Calculated properties

Calculations on Au_3 cluster supported on a MoSe₂ monolayer (most stable 3D or vertical isomer) with r2SCAN+rVV10 yield a shortest Au-Au distance within the cluster of 2.55 Å, a shortest distance to a surface Se atom of 2.46 Å, a net Bader charge on the cluster of -0.14 e, a net Hirshfeld spin moment on the cluster of 0.6 μB and an adhesion energy against the free cluster frozen in this shape (positive if bound) of 2.32 eV. Calculations on Au_4 cluster supported on a MoTe₂ monolayer (most stable of the structures adsorbed flat) with r2SCAN+rVV10 (remark: the flat form isn't level) yield a shortest Au-Au distance within the cluster of 2.57 Å, a shortest distance to a surface Te atom of 2.57 Å, a net Bader charge on the cluster of -0.54 e, a net Hirshfeld spin moment on the cluster of 0.0 μB and an adhesion energy against the free cluster frozen in this shape (positive if bound) of 3.06 eV.